First-principles data

| formula | symmetry | system | functional | remark | result | measured |
|---|---|---|---|---|---|---|
| RhNiAs | P4/nmm | (100) surface, 3.6 Å film | DFT (PBEsol) | - | mean distance to the nearest neighbour 2.389 Å; distance between the film's outermost nuclei 2.080 Å; shortest distance between two atoms 2.378 Å | - |
| M'-YTaO4 | P2/c | (010) surface, 5.5 Å film | r2SCAN+D3(BJ) | - | electron affinity 2.66 eV | - |
| AlInN2 | R3m | (11-20) surface, 4.9 Å film | DFT (PBEsol) | - | electron affinity 4.45 eV | - |
| HfTi2N3 | Immm, No. 71 | - | DFT (PBE) | - | lattice constant a 3.088 Å; lattice constant b 4.362 Å; lattice constant c 9.250 Å | - |
| Bi2InSbTe3Se3 | - | neutral Sb-on-Bi antisite (next to 4 Se and 2 Te) in a sheet, 20-atom cell | DFT (PBE) | - | electron affinity 4.77 eV | - |
| SnSi5C6 | R3, No. 146 | neutral C-site vacancy (V_C) (site 3 of 4), periodic cell with 24 atoms | DFT (PBE) | doubtful | net spin moment of the cell 0.125 μB; largest spin moment on one atom 0.041 μB | - |
| SnGe | P3m1 | (11-20) surface, 8.6 Å film, hydrogen-capped | PBE+D3 | - | ionization energy 4.46 eV | - |
| monoclinic GaAlO3 | - | (001) slab, thickness t = 11.1 Å | HSE06@PBE | - | ionization energy 8.01 eV | - |
| AlCu | R-3m, No. 166 | (11-20) slab, thickness t = 8.2 Å | MACE-MPA-0 (machine-learned potential) | - | surface energy 1.08 J/m2 | - |
| Sr2MgH6 | P-3m1, No. 164 | (10-10) slab, thickness t = 4.7 Å | DFT (PBE) | doubtful: it includes the strain energy of another functional's geometry | surface energy 0.71 J/m2 | - |
| theta-alumina | - | (100) slab, thickness t = 11.5 Å | r2SCAN+D4 | - | electron affinity 2.06 eV | Al2O3 (amorphous): electron affinity 3 eV |
| ordered CdS0.5Te0.5 | P-4m2, No. 115 | - | PET-OMat-S+D3(BJ) (machine-learned potential) | - | volume 29.7 Å³/atom | - |